Q: What does DD-PBE0 on HSE06 geometries give for a substitutional Au atom (Au(Ge)) in alpha-germanium (at the measured lattice, charge 0, spin 1/2, about Cs symmetry, nucleus: Ge with 4 Ge at 2.43 to 2.46 Å, 4.73 Å from the atom with the most spin, mean of 2 alike) (remark: sensitive to the k-mesh; rough, as it's sensitive to the k-mesh; the isotropic part lacks core polarization)?
A: The ⁷³Ge Fermi contact hyperfine interaction is -4.97 MHz and the anisotropic ⁷³Ge hyperfine coupling constant b (A∥ = a + 2b) is -1.00 MHz.